Calculated properties

revTPSS gives Hg<sub>5</sub>CdSe<sub>6</sub> (Pm) (remark: doubtful: it includes the strain energy of another functional's geometry) an energy of formation of -0.21 eV/atom.

GGA-PBEsol gives ordered Mg<sub>0.75</sub>Cd<sub>0.25</sub>F<sub>2</sub> (Pmmm) an energy of formation of -3.17 eV/atom.

SevenNet-0 (machine-learned potential) gives ordered Mg<sub>0.5</sub>Zn<sub>0.5</sub>O (Cm) (Cm chemical order, 44% hetero-pairs) an energy of formation of -2.07 eV/atom.

GGA-PBE predicts that Hf4Zr2NbN7 (C2/m) has an energy of formation of -1.66 eV/atom.

PET-OMat-S (machine-learned potential) gives cesium copper tribromide (P6<sub>3</sub>/mmc) an energy of formation of -1.03 eV/atom.

vdW-DF-C09 gives AgSc<sub>2</sub>GeN<sub>4</sub> (P-6m2) (remark: doubtful: it includes the strain energy of another functional's geometry) an energy of formation of -0.85 eV/atom.

PET-MAD-S 1.6 (machine-learned potential) gives GeHgSTe (P4/mmm) an energy of formation of 0.00 eV/atom.

SCAN gives MoVC<sub>2</sub> (R-3m) (remark: doubtful: it includes the strain energy of another functional's geometry) an energy of formation of -0.19 eV/atom.

MACE-MPA-0 (machine-learned potential) predicts that AlScY<sub>2</sub>O<sub>6</sub> (R-3) has an energy of formation of -3.51 eV/atom.

SevenNet-l3i5 (machine-learned potential) gives TlO<sub>4</sub>F (F-43m) an energy of formation of 0.88 eV/atom.

MACE-MPA-0 (machine-learned potential) predicts that GeSnSTe (R3m) has an energy of formation of -0.24 eV/atom.

Measurements on TiAl (P4/mmm) find a formation enthalpy of -75.32 kJ/mol. GGA-PBEsol gives B2 titanium aluminide (Pm-3m) an energy of formation of -0.27 eV/atom.

As measured, CoSe (P63/mmc) has a formation enthalpy of -14.6 kcal/mol (298 K). rSCAN predicts that cobalt(II) selenide (P6<sub>3</sub>/mmc) (remark: doubtful: it includes the strain energy of another functional's geometry) has an energy of formation of -0.07 eV/atom.

GGA-PBEsol predicts that InGaO<sub>3</sub> (R3) has an energy of formation of -1.68 eV/atom.

Experimentally, AgBiSe2 (P-3m1) has a formation enthalpy of -94.1 kJ/mol (298 K, EMF). GGA-PBEsol predicts that rhombohedral silver bismuth selenide (R-3m) has an energy of formation of -0.26 eV/atom.

MACE-MPA-0 (machine-learned potential) gives VHf<sub>3</sub>N<sub>4</sub> (Pm-3m) an energy of formation of -1.63 eV/atom.

Experimentally, Cu3Sb (phase not stated) has a formation enthalpy of -2.5 kcal/mol, or -0.0271 eV/atom (298 K). GGA-PBEsol gives ε-Cu3Sb (Pmmn) an energy of formation of 0.06 eV/atom.

GGA-PBE predicts that NbTaLi<sub>2</sub>O<sub>6</sub> (R-3) (remark: doubtful: it includes the strain energy of another functional's geometry) has an energy of formation of -2.66 eV/atom.

r²SCAN predicts that AlTa<sub>2</sub>CN<sub>2</sub> (Pm) has an energy of formation of -0.59 eV/atom.

revTPSS gives ZnNiLa<sub>2</sub>Sb<sub>4</sub> (P-4m2) (remark: doubtful: it includes the strain energy of another functional's geometry) an energy of formation of -0.78 eV/atom.

r²SCAN predicts that Sn<sub>4</sub>Ge<sub>4</sub>Se<sub>7</sub>Te (Pm) (remark: doubtful: it includes the strain energy of another functional's geometry) has an energy of formation of -0.27 eV/atom.

GGA-PBEsol gives Ni<sub>2</sub>CoGe<sub>6</sub> (Immm) an energy of formation of -0.23 eV/atom.

GGA-PBEsol gives CrMnB<sub>7</sub>C (Pm) an energy of formation of -0.18 eV/atom.

SevenNet-0 (machine-learned potential) predicts that Sn<sub>2</sub>CuNi (P-3m1) has an energy of formation of -0.16 eV/atom.

MACE-MPA-0 (machine-learned potential) gives SnAl<sub>2</sub>SrO<sub>6</sub> (P-3m1) an energy of formation of -2.51 eV/atom.

SevenNet-0 (machine-learned potential) gives Ba2BiTaO6 (R-3) an energy of formation of -2.59 eV/atom.

GGA-PBEsol gives MnFePd2 (Pmmm) an energy of formation of -0.09 eV/atom.

GGA-PBEsol gives Co<sub>3</sub>Ru<sub>2</sub>Si<sub>10</sub> (R-3m) an energy of formation of -0.48 eV/atom.

RPBE predicts that Pd<sub>3</sub>CoSi<sub>8</sub> (Pmmm) (remark: doubtful: it includes the strain energy of another functional's geometry) has an energy of formation of -0.20 eV/atom.

r²SCAN predicts that NbRuPb<sub>2</sub>O<sub>6</sub> (P4/mmm) (remark: doubtful: it includes the strain energy of another functional's geometry) has an energy of formation of -1.75 eV/atom.

LDA predicts that SiGe3 (P-4m2) has an energy of formation of 0.01 eV/atom.

GGA-PBE predicts that ordered Ti<sub>0.5</sub>Hf<sub>0.5</sub>C (P4/mmm) has an energy of formation of -0.89 eV/atom.